r²SCAN gives an O atom (neighbours Zn at 1.97 Å (which has 4 O), Zn at 1.97 Å (5 O), Zn at 1.98 Å (4 O), Zn at 2.05 Å (5 O); 2.53 Å from the defect) at interstitial H (charge -1; as H on metal; nearest metals Zn at 1.6 Å, Zn at 1.7 Å, Zn at 2.7 Å, Zn at 2.9 Å and Zn at 3.0 Å) in a-Ga-Zn-O (cation ratio Ga:Zn = 1:5) (remark: such values missed their lab check; a learned potential made the glass; usually not the lowest form at this charge; includes a lasting rearrangement of the glass) a ¹⁷O NMR quadrupolar coupling parameter C_Q of 2.98 MHz and an asymmetry parameter of the nuclear quadrupole interaction of 0.55.

rev-vdW-DF2//r²SCAN+rVV10 gives the reaction Ta(NMe2)5 → Ta(NMe2)4* + NMe2* (dissociative adsorption) on bare α-Al2O3(0001) (1.37 nm² cell) (remark: r2SCAN+rVV10 missed its lab check on barriers) a forward barrier from the adsorbed state of 0.28 eV, a TS energy relative to isolated reactants of -2.15 eV, a reverse barrier of 1.56 eV and an overall barrier height, max(Ej − Ei) over all states i and later states j of 0.28 eV.

DD-PBE0 on r²SCAN+rVV10 geometries predicts that rutile-structured TiO2 with Ti-site co-substitution of 2 Y and 1 W per 16-f.u. supercell (lowest-energy configuration found, zero stress, space group P1) (remark: not checked against measurements; the rutile cell can't hold a distortion that may lower it) has a calculated band gap Eg of 3.22 eV.

HSE06 predicts that La on Pb's site in rock-salt PbSe in Fm-3m has a r_min(La–Se), charge state q = +1 of 3.00 Å and an off-center distance of the La dopant, charge state +1 of 0.00 Å.

r²SCAN+rVV10 predicts that the band of the rock of CH3 bonded to C (mixed with the rock of CH2 bonded to C and O; the highest in wavenumber of 3 such; one mode per cell) at the reacting site after the step O-H* + SiMe3(OEt) → O-SiMe2(OEt)* + CH4 on SiO2 (amorphous, surface OH: 4.1 nm⁻²) (in-plane cell area of 1.5 nm²) (remark: one small patch, and a learned potential made the glass; the product may have lower forms) has a contribution of the assigned motion to the band of 40 %.

optB88-vdW//rev-vdW-DF2 predicts that the reaction AlH3(N(CH3)3)* → AlH3* + N(CH3)3* on Al/Sc-terminated Al3Sc(111) precovered with 6.9 Cl per nm² (in-plane cell area 1.16 nm²) (remark: the same calculation in rev-vdW-DF2 missed its lab check on clean surfaces' barriers; only an estimate, as no saddle converged) has a TS energy vs. gas-phase reactant of -0.54 eV and a change in apparent activation energy relative to the clean surface, both measured from the gas phase of 0.32 eV.

HSE06+D3(BJ)//r²SCAN+rVV10 predicts that Sb_6/Ge(100)-p(2×2), clean, asymmetric dimers (lowest-energy isomer identified, without surface reaction) (remark: the same calculation in r2SCAN+rVV10 missed its lab check; may include a change of the surface itself; the intact adatom is only metastable) has a cluster binding energy per atom vs. separated adatoms on the surface (positive = bound) of 0.68 eV.

RPBE on r²SCAN+rVV10 geometries gives a ferroelectric Pca2_1 ZrO2(001) film sandwiched between Mo(110) electrodes under short-circuit conditions (8 cation planes thick, bcc Mo strained to fit the film, abrupt single-domain model, polarization counted from cubic fluorite, with 1/2 O removed and 1/2 F added for each outermost cation at its top interface, polarized away from the top interface) (remark: not checked against measurements) a change in electron barrier height at the top interface relative to the stoichiometric interface of -0.01 eV.

r²SCAN gives an O atom (bonded to 3 Ga; 3.15 Å from the defect) at an O vacancy holding two H (charge +2; as one H on metal and a hydroxyl; the missing O was bonded to 3 Ga; nearest metals Ga at 1.8 Å, Ga at 1.8 Å, Ga at 2.3 Å, Ga at 2.9 Å and Ga at 3.3 Å) in Ga2O3 in the amorphous phase (remark: such values missed their lab check; a learned potential made the glass) a ¹⁷O NMR quadrupolar coupling parameter C_Q of 5.88 MHz and an asymmetry parameter of the nuclear quadrupole interaction of 0.51.

r²SCAN+rVV10 predicts that the reaction O(surface) + 2 HF(g) → 2 F(surface) + H2O(g) on surface obtained from bare rutile SnO2(110) by removing 4.7 O per nm² and incorporating 2 F for every O lost (surface area of 1.29 nm² per cell) (remark: not checked against measurements; sensitive to the slab's thickness) has an integral reaction energy at this coverage, averaged from zero coverage of -1.85 eV and a mean energy of reaction for raising the coverage from 3.1 per nm² to this value of -1.48 eV.

HSE06 gives Cu-site Re (Re_Cu) in cuprous oxide in Pn-3m (chemical potentials referenced to the elemental phases) (remark: a hybrid suits this metal reservoir poorly; not checked against measurements) a defect formation energy E^f for a mid-gap Fermi level of 3.27 eV, a stable charge state q at midgap EF of 1 e, a formation energy E_f of the defect with charge +1 for a Fermi level at the top of the valence band of 2.25 eV, a formation energy E_f of the defect with charge 0 for a Fermi level at the top of the valence band of 3.48 eV and a formation energy E_f of the defect with charge -1 for a Fermi level at the top of the valence band of 5.35 eV.

LAK on r²SCAN geometries gives a Ga atom (bonded to 4 O at 1.81 to 1.94 Å) in amorphous 1:4:1 indium-gallium-zinc oxide (quenched sample no. 5, free of defects) (remark: such values missed their lab check; a learned potential made the glass) a ⁷¹Ga QCC (C_Q) of 17.5 MHz.